DFT results

* Ta diffusion along the coincidence interface of Mo(001) with TiN(001), matched at 8:9 surface cells, rotated by 45°, TiN strained by -0.7% and -0.7%: RPBE (remark: the same calculation in r2SCAN missed its lab check; an idealized interface) substitutional tantalum energy relative to the most stable tantalum state there 0.00 eV, ΔE(Ta_Mo–V_Mo) vs. the lowest-energy Ta configuration there 0.76 eV, excess energy of interstitial or interstitialcy Ta over the most favorable Ta state there 2.01 eV